We ran DFT-PBEsol on In substituting for Re in ReSTe (I-4m2) (1 in 8) (remark: doubtful: the moment doesn't fit the electron count, so bands are partly filled on this k-mesh) and found that its total spin moment ms of the cell is 0.776 μB and its largest local magnetic moment (spin contribution) is 0.283 μB. We ran DFT-PBEsol on Li substituting for Cd (site 4 of 6) in Cd6S5Te (P3m1) (16.7% Li) (remark: doubtful) and found that its total spin moment ms of the cell is 0.435 μB and its largest local magnetic moment (spin contribution) is 0.206 μB. We ran DFT (LDA) on the neutral P vacancy (VP) (next to 4 Al) in BAl3P2As2 (P3m1) (32-atom supercell) (remark: doubtful: the moment doesn't fit the electron count, so bands are partly filled on this k-mesh) and found that its total spin moment ms of the cell is 0.758 μB and its largest local magnetic moment (spin contribution) is 0.151 μB. When Hg replacing Al (HgAl) in LaYAl2O6 (Imm2) (substituted fraction x = 1/8) is calculated with DFT-PBE, the total spin moment ms of the cell is 1 μB and the largest local magnetic moment (spin contribution) is 0.213 μB. When Zn replacing Ga (ZnGa) in a sheet of ordered In0.5Ga0.5Te (substituted fraction x = 1/9) is calculated with DFT-PBEsol (remark: doubtful), the total spin moment ms of the cell is 0.500 μB and the largest local magnetic moment (spin contribution) is 0.035 μB. When Sb replacing Sn (SbSn) in Ba2ZrSnO6 (Fm-3m) (substituted fraction x = 1/4) is calculated with DFT-PBEsol (remark: doubtful), the total spin moment ms of the cell is 0.407 μB and the largest local magnetic moment (spin contribution) is 0.069 μB. We ran DFT-r2SCAN on Co replacing Si (CoSi) (site 4 of 6) in ordered Si0.5Ge0.5 (Cm) (with 16.7% cobalt) (remark: doubtful: the moment doesn't fit the electron count, so bands are partly filled on this k-mesh) and found that its total spin moment ms of the cell is 0.662 μB and its largest local magnetic moment (spin contribution) is 0.868 μB. When Sb replacing S (SbS) in cinnabar (mercury sulfide) (P3221) (substituted fraction x = 1/12) is calculated with PBEsol+D3, the total spin moment ms of the cell is 0.994 μB and the largest local magnetic moment (spin contribution) is 0.228 μB. We ran optB88-vdW on Pb substituting for In in InGaSe2 (P-6m2) (1 in 8) (remark: doubtful: the moment doesn't fit the electron count, so bands are partly filled on this k-mesh) and found that its total spin moment ms of the cell is 0.778 μB and its largest local magnetic moment (spin contribution) is 0.112 μB. When the neutral Nb vacancy (VNb) in ordered LiTa0.5Nb0.5O3 (R3) (40-atom supercell) is calculated with DFT-r2SCAN, the total spin moment ms of the cell is 5 μB and the largest local magnetic moment (spin contribution) is 0.960 μB. When the neutral Ti vacancy (VTi) in barium orthotitanate (Ba2TiO4) (I4/mmm) (35-atom supercell) is calculated with DFT-PBEsol, the total spin moment ms of the cell is 4 μB and the largest local magnetic moment (spin contribution) is 0.482 μB. When Ga replacing Ge (GaGe) (site 2 of 2) in Ge5HfN8 (I-4) (substituted fraction x = 1/10) is calculated with DFT-PBEsol (remark: doubtful), the total spin moment ms of the cell is 1 μB. We ran DFT-PBEsol on a neutral C vacancy in C (I41/amd) (under -1% of biaxial strain in the (001) plane, 32-atom cell) and found that its total spin moment ms of the cell is 2 μB and its largest local magnetic moment (spin contribution) is 0.253 μB. We ran DFT-PBEsol on the neutral Al vacancy (VAl) in ordered Mg0.5Zn0.5Al2O4 (F-43m) (28-atom supercell) and found that its total spin moment ms of the cell is 3 μB and its largest local magnetic moment (spin contribution) is 0.391 μB. When the neutral Cs vacancy (VCs) in vacancy-ordered double perovskite cesium hexaiodostannate (36-atom supercell) is calculated with DFT-PBE (remark: doubtful: the moment doesn't fit the electron count, so bands are partly filled on this k-mesh), the total spin moment ms of the cell is 0.896 μB and the largest local magnetic moment (spin contribution) is 0.026 μB. When Ti replacing Ga (TiGa) in InGaS3 (Cm) (with 25% titanium) is calculated with optB88-vdW, the total spin moment ms of the cell is 0.950 μB and the largest local magnetic moment (spin contribution) is 0.670 μB.